DFT results

Compound	Symmetry	Theory	Result
Rb$_2$Cd$_2$InCl$_7$	I4/mmm	r²SCAN+rVV10	m$_e$* (DOS) 0.57 m_0; electron effective density of states (Nc) at room temperature 1.1e+19 cm⁻³; energy of the next conduction band above the lowest one 1.08 eV; m$_h$* 2.1 m_0; hole DOS mass m$_{dh}$ 4.2 m_0; VB effective density of states at room temperature 2.2e+20 cm⁻³
RbV$_5$S$_8$	Cm	r²SCAN	m$_e$* (DOS) 2.1 m_0; electron effective density of states (Nc) at room temperature 7.8e+19 cm⁻³; separation between the lowest conduction band and the next one of the same spin 0.10 eV; separation between the spin-up and spin-down conduction band minima 0.23 eV; m$_h$* 1.7 m_0; hole DOS mass m$_{dh}$ 1.2 m_0
SrTeSe$_2$	Pm	r²SCAN+rVV10	m$_e$* (DOS) 0.52 m_0; electron effective density of states (Nc) at room temperature 9.4e+18 cm⁻³; energy of the next conduction band above the lowest one 0.25 eV; m$_h$* 0.55 m_0; hole DOS mass m$_{dh}$ 1.0 m_0; VB effective density of states at room temperature 2.6e+19 cm⁻³
K3WO3F3	R3	r²SCAN	m$_e$* (DOS) 3.4 m_0; electron effective density of states (Nc) at room temperature 1.6e+20 cm⁻³; energy of the next conduction band above the lowest one 0.36 eV; hole DOS mass m$_{dh}$ 42 m_0; VB effective density of states at room temperature 6.9e+21 cm⁻³; splitting of the top two valence bands 0.17 eV
LiBa$_2$AgP$_2$	P$\bar{6}$m2	r²SCAN+rVV10	m$_e$* (DOS) 1.5 m_0; electron effective density of states (Nc) at room temperature 4.7e+19 cm⁻³; energy of the next conduction band above the lowest one 0.05 eV; m$_h$* 0.32 m_0; hole DOS mass m$_{dh}$ 0.63 m_0; VB effective density of states at room temperature 1.2e+19 cm⁻³
SrPtS$_3$	Pnma	r²SCAN	m$_e$* (DOS) 5.7 m_0; electron effective density of states (Nc) at room temperature 3.4e+20 cm⁻³; energy of the next conduction band above the lowest one 0.00 eV; m$_h$* 1.1 m_0; hole DOS mass m$_{dh}$ 1.7 m_0; VB effective density of states at room temperature 5.5e+19 cm⁻³
KNi$_2$O$_4$	P$\bar{1}$	r²SCAN+U	m$_e$* (DOS) 3.1 m_0; electron effective density of states (Nc) at room temperature 1.3e+20 cm⁻³; separation between the lowest conduction band and the next one of the same spin 0.07 eV; m$_h$* 5.3 m_0; hole DOS mass m$_{dh}$ 10 m_0; VB effective density of states at room temperature 8.2e+20 cm⁻³
Ba8Fe8O21	P1	r²SCAN+U	m$_e$* (DOS) 4.3 m_0; electron effective density of states (Nc) at room temperature 2.3e+20 cm⁻³; separation between the lowest conduction band and the next one of the same spin 1.16 eV; separation between the spin-up and spin-down conduction band minima 0.04 eV; m$_h$* 1.6 m_0; hole DOS mass m$_{dh}$ 1.3 m_0
RbGaSn2F8	P-1	r²SCAN+rVV10	m$_e$* (DOS) 0.65 m_0; electron effective density of states (Nc) at room temperature 1.3e+19 cm⁻³; energy of the next conduction band above the lowest one 1.14 eV; m$_h$* 1.7 m_0; hole DOS mass m$_{dh}$ 4.0 m_0; VB effective density of states at room temperature 2e+20 cm⁻³
Ba2GaAsTe5	Pnma	r²SCAN+rVV10	m$_e$* (DOS) 0.70 m_0; electron effective density of states (Nc) at room temperature 1.5e+19 cm⁻³; energy of the next conduction band above the lowest one 0.00 eV; m$_h$* 2.8 m_0; hole DOS mass m$_{dh}$ 6.9 m_0; VB effective density of states at room temperature 4.6e+20 cm⁻³
Ba$_4$Fe$_2$PtO$_{10}$	Cmce	r²SCAN+U	m$_e$* (DOS) 4.5 m_0; electron effective density of states (Nc) at room temperature 2.4e+20 cm⁻³; separation between the lowest conduction band and the next one of the same spin 0.00 eV; separation between the spin-up and spin-down conduction band minima 0.99 eV; m$_h$* 3.4 m_0; hole DOS mass m$_{dh}$ 2.4 m_0
C10H9BrO5	P-1	r²SCAN+rVV10	m$_e$* (DOS) 3.5 m_0; electron effective density of states (Nc) at room temperature 1.7e+20 cm⁻³; energy of the next conduction band above the lowest one 0.23 eV; m$_h$* 7.2 m_0; hole DOS mass m$_{dh}$ 6.0 m_0; VB effective density of states at room temperature 3.7e+20 cm⁻³
Ba3ZnB5O10(PO4)	Pmn21	r²SCAN	m$_e$* (DOS) 0.58 m_0; electron effective density of states (Nc) at room temperature 1.1e+19 cm⁻³; energy of the next conduction band above the lowest one 0.51 eV; m$_h$* 22 m_0; hole DOS mass m$_{dh}$ 19 m_0; VB effective density of states at room temperature 2.1e+21 cm⁻³
EuMgF$_4$	Cmcm	r²SCAN	m$_e$* (DOS) 0.36 m_0; electron effective density of states (Nc) at room temperature 5.4e+18 cm⁻³; separation between the lowest conduction band and the next one of the same spin 1.85 eV; separation between the spin-up and spin-down conduction band minima 0.48 eV; hole DOS mass m$_{dh}$ 30 m_0; VB effective density of states at room temperature 4.1e+21 cm⁻³
ErTmAg$_2$S$_4$	P2/m	r²SCAN+rVV10	m$_e$* (DOS) 3.1 m_0; electron effective density of states (Nc) at room temperature 1.3e+20 cm⁻³; energy of the next conduction band above the lowest one 0.00 eV; m$_h$* 0.65 m_0; hole DOS mass m$_{dh}$ 4.0 m_0; VB effective density of states at room temperature 2e+20 cm⁻³
C$_4$H$_9$NaO$_7$	P$\bar{1}$	r²SCAN+rVV10	m$_e$* (DOS) 4.7 m_0; electron effective density of states (Nc) at room temperature 2.5e+20 cm⁻³; energy of the next conduction band above the lowest one 0.63 eV; hole DOS mass m$_{dh}$ 27 m_0; VB effective density of states at room temperature 3.6e+21 cm⁻³; splitting of the top two valence bands 0.00 eV
Ba4Hf3TiO12	Amm2	r²SCAN	m$_e$* (DOS) 3.6 m_0; electron effective density of states (Nc) at room temperature 1.7e+20 cm⁻³; energy of the next conduction band above the lowest one 0.13 eV; m$_h$* 2.4 m_0; hole DOS mass m$_{dh}$ 5.2 m_0; VB effective density of states at room temperature 3e+20 cm⁻³
MnV(PO$_4$)$_2$F$_2$	P$\bar{1}$	r²SCAN+U	m$_e$* (DOS) 5.4 m_0; electron effective density of states (Nc) at room temperature 3.2e+20 cm⁻³; separation between the lowest conduction band and the next one of the same spin 0.01 eV; m$_h$* 5.1 m_0; hole DOS mass m$_{dh}$ 6.5 m_0; VB effective density of states at room temperature 4.2e+20 cm⁻³
Nd$_2$(SO$_4$)$_3$	C2/c	r²SCAN	m$_e$* (DOS) 4.0 m_0; electron effective density of states (Nc) at room temperature 2e+20 cm⁻³; energy of the next conduction band above the lowest one 0.00 eV; m$_h$* 9.4 m_0; hole DOS mass m$_{dh}$ 10 m_0; VB effective density of states at room temperature 8e+20 cm⁻³
KNiGa2(PO4)3·2H2O	C2/c, #15	r²SCAN+U	m$_e$* (DOS) 18 m_0; electron effective density of states (Nc) at room temperature 1.8e+21 cm⁻³; separation between the lowest conduction band and the next one of the same spin 0.00 eV; separation between the spin-up and spin-down conduction band minima 0.18 eV; m$_h$* 5.8 m_0; hole DOS mass m$_{dh}$ 3.6 m_0
Sr$_2$CrO$_4$	P2$_1$/m	r²SCAN+U	m$_e$* (DOS) 11 m_0; electron effective density of states (Nc) at room temperature 9.3e+20 cm⁻³; separation between the lowest conduction band and the next one of the same spin 0.32 eV; m$_h$* 4.9 m_0; hole DOS mass m$_{dh}$ 5.4 m_0; VB effective density of states at room temperature 3.2e+20 cm⁻³
Rb$_2$NaAlAs$_2$	Ibam	r²SCAN+rVV10	m$_e$* (DOS) 0.18 m_0; electron effective density of states (Nc) at room temperature 1.9e+18 cm⁻³; energy of the next conduction band above the lowest one 0.62 eV; m$_h$* 2.0 m_0; hole DOS mass m$_{dh}$ 4.2 m_0; VB effective density of states at room temperature 2.2e+20 cm⁻³
RbTl2I3	I4/mmm	r²SCAN+rVV10	m$_e$* (DOS) 1.2 m_0; electron effective density of states (Nc) at room temperature 3.4e+19 cm⁻³; energy of the next conduction band above the lowest one 0.07 eV; m$_h$* 0.62 m_0; hole DOS mass m$_{dh}$ 1.7 m_0; VB effective density of states at room temperature 5.6e+19 cm⁻³
Pb$_2$Cu(BO$_3$)$_2$	P2$_1$/c	r²SCAN	m$_e$* (DOS) 5.6 m_0; electron effective density of states (Nc) at room temperature 3.3e+20 cm⁻³; separation between the lowest conduction band and the next one of the same spin 0.03 eV; separation between the spin-up and spin-down conduction band minima 1.65 eV; m$_h$* 5.3 m_0; hole DOS mass m$_{dh}$ 4.7 m_0
C$_{24}$H$_{30}$N$_4$NiO$_2$	P$\bar{1}$	r²SCAN+rVV10	m$_e$* (DOS) 12 m_0; electron effective density of states (Nc) at room temperature 1e+21 cm⁻³; energy of the next conduction band above the lowest one 0.40 eV; m$_h$* 25 m_0; hole DOS mass m$_{dh}$ 13 m_0; VB effective density of states at room temperature 1.2e+21 cm⁻³
Rb$_2$AuBr	Cmcm	r²SCAN+rVV10	m$_e$* (DOS) 1.2 m_0; electron effective density of states (Nc) at room temperature 3.2e+19 cm⁻³; energy of the next conduction band above the lowest one 1.54 eV; m$_h$* 0.93 m_0; hole DOS mass m$_{dh}$ 1.6 m_0; VB effective density of states at room temperature 5.1e+19 cm⁻³
Rb$_2$Pb$_3$O$_6$	C2/m	r²SCAN	m$_e$* (DOS) 4.6 m_0; electron effective density of states (Nc) at room temperature 2.5e+20 cm⁻³; energy of the next conduction band above the lowest one 1.30 eV; m$_h$* 8.8 m_0; hole DOS mass m$_{dh}$ 17 m_0; VB effective density of states at room temperature 1.8e+21 cm⁻³
C$_8$H$_2$O$_3$Br$_2$	P$\bar{1}$	r²SCAN+rVV10	m$_e$* (DOS) 5.9 m_0; electron effective density of states (Nc) at room temperature 3.6e+20 cm⁻³; energy of the next conduction band above the lowest one 0.07 eV; m$_h$* 3.8 m_0; hole DOS mass m$_{dh}$ 5.0 m_0; VB effective density of states at room temperature 2.8e+20 cm⁻³
K$_2$Zn$_3$SiAs$_4$	C222	r²SCAN	m$_e$* (DOS) 0.38 m_0; electron effective density of states (Nc) at room temperature 5.9e+18 cm⁻³; energy of the next conduction band above the lowest one 1.08 eV; m$_h$* 0.63 m_0; hole DOS mass m$_{dh}$ 5.0 m_0; VB effective density of states at room temperature 2.8e+20 cm⁻³
Rb$_3$Ac$_2$NpS$_6$	C2/m	r²SCAN+rVV10	m$_e$* (DOS) 1.2 m_0; electron effective density of states (Nc) at room temperature 3.1e+19 cm⁻³; separation between the lowest conduction band and the next one of the same spin 0.01 eV; m$_h$* 34 m_0; hole DOS mass m$_{dh}$ 13 m_0; VB effective density of states at room temperature 1.2e+21 cm⁻³
Mn$_3$Cr$_2$Nb(PO$_4$)$_6$	P1	r²SCAN+U	m$_e$* (DOS) 7.0 m_0; electron effective density of states (Nc) at room temperature 4.6e+20 cm⁻³; separation between the lowest conduction band and the next one of the same spin 0.21 eV; m$_h$* 19 m_0; hole DOS mass m$_{dh}$ 10 m_0; VB effective density of states at room temperature 8.5e+20 cm⁻³
NbHTeS	R3m	r²SCAN+rVV10	m$_e$* (DOS) 2.0 m_0; electron effective density of states (Nc) at room temperature 6.9e+19 cm⁻³; energy of the next conduction band above the lowest one 0.93 eV; m$_h$* 0.68 m_0; hole DOS mass m$_{dh}$ 2.4 m_0; VB effective density of states at room temperature 9.2e+19 cm⁻³